DFT results

## Mn5ZnGa4 (P4/mmm)
GGA-PBEsol results
remark: without LO-TO splitting
maximum zone-center phonon frequency (no LO-TO splitting): 274 cm-1

## FrAuI2Cl (I4/mmm, #139)
PET-MAD-S 1.6 (machine-learned potential) results
remark: without LO-TO splitting
maximum zone-center phonon frequency (no LO-TO splitting): 317 cm-1